DFT results

Ag₂MgGeS₂Te₂ (Fmm2)
functional: HISS
computed min. direct gap: 1.263 eV

Y2ScInN4 (P4/mmm), -1% biaxial strain in the (001) plane
functional: BEEF-vdW
cell volume per atom: 14 A^3/atom

Rb₂K₂SeS (Pmn2₁), (010) biaxial strain, ε_∥ = +1%, ε_⊥ = 0
functional: r2SCAN meta-GGA
avg. NN distance r_NN: 3.284 Å
shortest K–neighbor distance in the first coordination shell: 3.176 Å
distance from K to its farthest first-shell neighbor: 3.320 Å

MgZn₂S₃ (R3m), constrained to the CdZn₂S₃ lattice
functional: DFT (PBEsol)
computed min. direct gap: 2.163 eV